SiO2 on (001) silicon, Si dangling bond (backed by three Si, a model of the Pb1 centre) near the interface, 0.6 Å into the Si from interface 2, total charge 0, reaction: Si-H + HF → Si-F + H2; RPBE (remark: one path at one site in one model; the products have a lower arrangement; not checked against measurements); energy of the final state relative to the neutral passivated site alone and HF in the gas 0.02 eV
Si dangling bond back-bonded to two Si and one O near the interface of the HfO2/SiO2/Si(001) stack, 0.5 Å into the Si from interface 4, the lower (001) face of Si against SiO2, total charge 0, reaction: among the atoms of Si-H + HF, a step that breaks Si-H, O-H and Hf-F and forms Si-F, Hf-H and H-H; HSE (remark: one path at one site in one model; not checked against measurements); energy of the final state relative to the neutral passivated site alone and HF in the gas -1.30 eV; reaction energy from separated reactants to separated products -1.17 eV
threefold-coordinated Si atom bonded to two Ge and one Si close to the interface between a HfO2/SiO2 bilayer and Si0.75Ge0.25(001) epitaxially strained to Si, 0.6 Å into the Si0.75Ge0.25 from interface 4, the lower (001) face of Si0.75Ge0.25 against SiO2, total charge 0, reaction: Si-H + HF → Si-F + H2; r²SCAN (remark: one path at one site in one model; the products have a lower arrangement; not checked against measurements); energy of the final state relative to the neutral passivated site alone and HF in the gas -0.41 eV